Simulation summary

DFT-PBEsol run on (101̄0) HgPo surface [P3₁21], 9.3 Å thick layer finished: calculated bandgap = 0.0 eV
DFT (LDA) run on Ba2ZnBi2 [Ibam] finished: calculated bandgap = 0.2 eV